Simulation summary

We ran r2SCAN on the (20-1) surface plane of Nd2NiRu [P21/m, No. 11] (without spin polarization) and found that its surface energy is 1.0 J/m2. We ran r2SCAN on the (111) surface plane of BaZn11 [I41/amd, No. 141] and found that its surface energy is 1.1 J/m2. We ran r2SCAN on the (310) surface plane of Sc3SnB [Pm-3m, No. 221] and found that its surface energy is 1.7 J/m2. We ran r2SCAN on the (110) surface plane of LuAg8Mg16Ga7Te32 [I-42m, No. 121] and found that its surface energy is 0.3 J/m2.